compound  space group  system  method  remark  result
La4In2O  I4/mmm  (100) surface, 9.8 Å film  DFT (PBEsol)  -  surface energy γ 0.87 J/m^2
TiClI₂  Ama2, orthorhombic  Hf replacing Ti, substituted fraction x = 1/8  DFT (r2SCAN)  doubtful: it includes the strain energy of another functional's geometry  substitution energy E_sub -1.09 eV
Y2ZnIn  P4/mmm  (110) surface, 12.7 Å film  DFT (PBEsol)  -  electronic density of states near the Fermi level (within about 0.2 eV) 0.978 states/eV per atom
La₅Sn₃I  P6₃/mcm, hexagonal  Se replacing I, substituted fraction x = 1/4  DFT (r2SCAN)  -  lattice parameter along the a axis 9.751 Å; unit cell dimension c 7.183 Å; mean dopant-site bond length (CN = 8) 3.194 Å; volume change per atom -0.489 %
LiTaCoAl  F4̄3m, cubic  -  PET-OMat-S+D3(BJ) (machine-learned potential)  -  mean atomic volume 12.7 Å³/atom
Ba₃LaRu₂O₉  P6₃/mmc, hexagonal  neutral Ag in an interstitial position, 30-atom simulation cell, with respect to the elemental phases  DFT (r2SCAN)  -  ΔEf 2.68 eV
GeSi₁₁  Fmm2, orthorhombic  neutral missing Si atom (site 8 of 8), 36-atom cell, Ge-rich growth conditions  hybrid DFT (HSE06)  doubtful: it includes the strain energy of another functional's geometry  ΔEf 4.14 eV
γ-TiAl  -  Rh replacing Ti, 25% Rh doping  HSE12+SOC  -  electronic density of states near the Fermi level (within about 0.4 eV) 0.437 states/eV per atom
Hf₂S₃Te  C2/m, monoclinic  isolated sheet, 3 layers thick  DFT (r2SCAN)  doubtful  EA 5.05 eV
LaAg₂Zn₂  I4/mmm, tetragonal  -  hybrid DFT (HSE06)  doubtful: it includes the strain energy of another functional's geometry  formation energy from the elements -0.24 eV per atom
ScAl₂Si₂  P3̄m1, trigonal  -  DFT (r2SCAN)  -  electronic density of states near the Fermi level (within about 0.4 eV) 0.314 states/eV per atom
Ni₃Al  Pmmn, orthorhombic  (001) face, d_slab = 8.6 Å  DFT (LDA)  -  electronic density of states near the Fermi level (within about 0.2 eV) 1.270 states/eV per atom
Ba₂Mg₂BiAsH₂  P2₁/m, monoclinic  -  DFT (r2SCAN)  -  crystallographic density Dx 5.068 g/cc; avg. NN distance rNN 2.694 Å; lattice parameter along the a axis 9.139 Å; unit-cell edge length b 4.564 Å; unit cell dimension c 9.571 Å; conventional unit cell angle β 90.16 °
CeCuOS  P4/nmm  (100) surface, 3.8 Å film  hybrid DFT (HSE06)  -  maximum spin magnetic moment on a single atom 0.900 μ_B
BaAg2  Cmmm  Zn substituting for Ag, 1 in 16  HSE12  doubtful  electronic density of states near the Fermi level (within about 0.4 eV) 0.360 states/eV per atom
tetragonal YSi₂  -  Ge replacing Si, substituted fraction x = 1/20  DFT (PBEsol)  -  electronic density of states near the Fermi level (within about 0.4 eV) 0.417 states/eV per atom
Hf₃Cu  P4/mmm, tetragonal  -  BEEF-vdW  -  electronic density of states near the Fermi level (within about 0.4 eV) 0.923 states/eV per atom
Ti₈Al₁₅Ge  C2, monoclinic  -  DFT (PBEsol)  -  electronic density of states near the Fermi level (within about 0.4 eV) 0.476 states/eV per atom
Cs₂BiF₆  P3̄m1, trigonal  (101̄0) face, d_slab = 11.2 Å  hybrid DFT (HSE06)  -  workfunction 5.34 eV
MoAgCl6  R-3  Nb substituting for Mo, 1 in 4  PBEsol+DMFT  -  max. long-lived d moment (PM state) 0.981 μ_B; maximum short-time (τ = 0) d-shell moment 1.886 μ_B
Na2HfI6  R-3  sheet, 3 layers  rev-vdW-DF2  -  calculated minimum direct band gap 2.347 eV
La₃Sb  Pm3̄m, cubic  (111) face, d_slab = 8.5 Å  DFT (PBEsol)  -  workfunction 2.94 eV
La2Ir4CuGa3  P-4m2  neutral Ga-on-Ir antisite (site 1 of 3), 30-atom cell, from the pure elements  hybrid DFT (HSE06)  doubtful: it includes the strain energy of another functional's geometry  ΔEf 0.97 eV
ScIr6Si4  P-6m2  As substituting for Si (6-fold site), 1 in 12  DFT (r2SCAN)  -  electronic density of states near the Fermi level (within about 0.4 eV) 0.323 states/eV per atom
La3Pd  Cmcm  neutral Pd vacancy, 24-atom cell  hybrid DFT (HSE06)  -  electronic density of states near the Fermi level (within about 0.4 eV) 1.125 states/eV per atom
BaMgAu  P4/nmm, tetragonal  (101) face, d_slab = 15.9 Å  DFT (PBEsol)  -  electronic density of states near the Fermi level (within about 0.2 eV) 0.734 states/eV per atom
Co2ZnSi  Fm-3m  -  PBEsol+DMFT  -  max. long-lived d moment (PM state) 0.178 μ_B; maximum short-time (τ = 0) d-shell moment 1.324 μ_B; ratio of the quasiparticle effective mass to the band mass 1.411
BaIn₂Te₄  I422, tetragonal  (100) face, d_slab = 4.2 Å  HISS  -  calculated minimum direct band gap 2.744 eV
CuAlSTe  Ama2, orthorhombic  -  DFT (PBEsol)  -  mean atomic volume 22.2 Å³/atom
SrCaNCl  R3m, rhombohedral  (112̄0) face, d_slab = 11.2 Å  revTPSS  -  EA 1.41 eV
Hf₃Au₂CuAl₃  P31m, trigonal  neutral Al-on-Hf antisite defect, 27-atom simulation cell, with respect to the elemental phases  MACE-MPA-0 (machine-learned potential)  -  ΔEf 0.77 eV
Cr₂FePt₉  P4/mmm, tetragonal  neutral missing Fe atom, simulation box of 48 atoms  DFT (r2SCAN)  -  average outward movement of the atoms coordinating the defect site -0.014 Å; maximum host-atom displacement Δr_max 0.030 Å